compound	symmetry	system	theory	remark	surface energy [J/m²]
orthorhombic La-Ir-Al compound La2Ir3Al9	Cmcm	(110)-oriented surface	r2SCAN	-	1.65
orthorhombic Co2ZnGa4Ge (cobalt zinc gallium germanide)	Cmm2	(001)-oriented surface, no spin	r²SCAN+rVV10	-	1.33
TaNi	P4/nmm	(102) surface, no spin	r2SCAN	-	2.75
yellow indium(I) chloride	-	(110)-oriented surface	r²SCAN+rVV10	-	0.22
TaMo5HTe8	P-1	(101) surface	r2SCAN	-	0.38
PbMg3Ti4O12	Im-3	(310) surface	r2SCAN	perhaps lowered by a distortion	1.18
monoclinic Ca2Cu3TaO6 (calcium copper tantalum oxide)	C2/m	(100)-oriented surface	r2SCAN	-	0.77
rhombohedral Sr2P (strontium phosphide)	R-3m	(10-17)-oriented surface	r2SCAN	-	0.35